DFT results

## Pt1 Rh1 Si1 (space group No. 216)
revTPSS results
formation energy from the elements: -0.78 eV/atom

## Al4PAs2Sb (space group I-42m), +3% uniaxial strain along [100]
r2SCAN meta-GGA results
calculated bandgap: 1.41 eV

## Ag1 Cu3 Pd2 (space group No. 123)
optB86b-vdW results
calculated bandgap: 0.00 eV

## chalcopyrite ZnSiP2, under biaxial strain of +0.5% in the (001) plane
DFT (PBEsol) results
energy relative to the unstrained structure: 0.315 meV/atom
mean in-plane normal stress in the tension-positive convention: 0.694 GPa

## Li2 Mg1 Zn1 (space group No. 225)
HSE12s results
calculated bandgap: 0.00 eV

## Mo2 Ni1 Ti3 (space group No. 123), lattice parameters set to Ti3Mo2Al values
r2SCAN meta-GGA results
ρλ along the c-axis: 13.72 10⁻¹⁶ Ω m²

## I4 Li1 Sc1 (space group No. 10)
HSE06+D3 results
calculated bandgap: 2.59 eV

## Al5 Cu1 Ru4 (space group No. 187)
r2SCAN meta-GGA results
phonon-limited basal-plane resistivity at 300 K: 19.41 micro-ohm cm
phonon contribution to the c-axis resistivity at 300 K: 4.715 micro-ohm cm
λe-ph: 0.313
average distance an electron travels between collisions at 300 K: 11.63 nm

## Lu1 Na1 O6 P2 (space group No. 146)
r2SCAN+D3(BJ)-ATM results
me*: 1.21 m0

## Ag2 F6 Ti1 (space group No. 162)
AM05 results
remark: without LO-TO splitting
highest phonon wavenumber at q = 0 (without LO–TO splitting): 578 cm-1

## Ge1 Pt2 Si1 Ti2 (space group No. 115)
DFT (PBEsol) results
K0: 174 GPa

## Al2 As1 P1 (space group No. 156), +2.4% biaxial (0001) strain at constant perpendicular cell length
DFT (PBEsol) results
minimum optical phonon frequency ω_min at the Γ point (imaginary modes negative): 86.94 cm-1